First-principles data

| crystal | space group | case | functional | remark | surface formation energy [J/m²] |
|---|---|---|---|---|---|
| PbSnTe2 | R-3m | (11-20) surface, 6.8 Å film | PBEsol | - | 0.49 |
| C40 NbSi$_{2}$ | - | (0001) facet, slab thickness = 8.8 Å | PBEsol | - | 2.50 |
| TiGeSi | C2/c | (001) surface, 10.8 Å film | LDA | doubtful: it includes the strain energy of another functional's geometry | 2.03 |
| FeMnNi$_{2}$ | P4/mmm | (110) facet, slab thickness = 7.4 Å | PET-OMat-S (machine-learned potential) | - | 2.15 |
| Ge$_{2}$Sb$_{2}$Te$_{5}$ | Cm | (010) facet, slab thickness = 6.0 Å | r²SCAN | - | 0.11 |
| NiHI | P63/mmc | (11-20) surface, 6.6 Å film | vdW-DF | - | 0.29 |
| SnSiO$_{4}$ | Pmn2$_{1}$ | (100) facet, slab thickness = 7.4 Å | LDA | doubtful: it includes the strain energy of another functional's geometry | 2.09 |
| Al$_{2}$CuIr | P6$_{3}$mc | (10$\bar{1}$0) facet, slab thickness = 3.6 Å | PET-OMat-S (machine-learned potential) | - | 2.01 |